Computed values

orthorhombic Sr₂Ni₃AuZn₄ intermetallic in No. 38
functional: r2SCAN
average distance between Ni and its 5 nearest neighbours: 2.449 angstrom